DFT results

clean (-111)-oriented monoclinic ZrO2 surface, Co atom (bonded to 7 C, and to Zr of the surface) of intact adsorbed CoCp(CO)2, coverage 0.75 per nm² by r²SCAN on r²SCAN+rVV10 geometries → initial-state Bader charge of Co (no core hole) 0.51 e
bare Co(0001), surface Co atom (bonded to 9 Co, and to O of the adsorbate; 0.2 Å above the adsorbate-free surface's top heavy atom; one of 2 alike) beside intact adsorbed O3, coverage 1.19 per nm² by r²SCAN on r²SCAN+rVV10 geometries (remark: at best metastable, as a reacted form is lower) → initial-state Bader charge of Co (no core hole) 0.23 e, Bader atomic charge q(Co) in the core-hole final state, hole charge counted 0.10 e, site-resolved Co spin moment in the electronic ground state 1.87 Bohr magnetons, spin moment on the cobalt atom in the core-hole final state 0.56 Bohr magnetons
rhodium silicide [Pnma], interstitial Co diffusion, axes b < a < c by r2SCAN → Bader charge on Co at the saddle point -0.08 e, magnetic moment of Co at the transition state 1.56 Bohr magnetons, relaxation volume ΔV_rel at the transition state 14.3 Å3, closest Co-Si contact in the saddle-point configuration 2.20 Å, closest Co-Rh contact in the saddle-point configuration 2.39 Å
single Co impurity atom in densified SiO2 glass, charge 0, mean over cells by r2SCAN (remark: the glass is a bond-switching model) → Bader charge of Co at the start of migration 0.91 e, total spin moment at the initial state (IS) of the hop 3 Bohr magnetons, dNN(Co) in the initial state of migration 1.83 Å, strain energy of the amorphous host at the initial state of the hop 5.68 eV
Co atom inserted into amorphous MgSiO3, charge 0, mean over cells' lowest sites by r2SCAN (remark: a learned potential made the glass) → QTAIM charge of Co 0.23 e, net spin moment 2 Bohr magnetons
dinickel silicide [Pnma], vacancy-mediated Co diffusion, on Ni's site, paired with a vacancy of Ni, axes b < a < c by r2SCAN → QTAIM charge of Co in the ground-state configuration -0.41 e, m_Co, lowest-energy state 0 Bohr magnetons, defect relaxation volume in the ground state -5.1 Å3, d_min(Co-Si) in the lowest-energy configuration 2.27 Å, d_min(Co-Ni) in the lowest-energy configuration 2.53 Å
an extra Co atom in amorphous ZrSiO4, charge +2, mean over cells by r2SCAN (remark: a learned potential made the glass) → Bader charge of Co at the start of migration 1.35 e, total spin moment at the initial state (IS) of the hop 3 Bohr magnetons, dNN(Co) in the initial state of migration 1.88 Å, strain energy of the amorphous host at the initial state of the hop 2.15 eV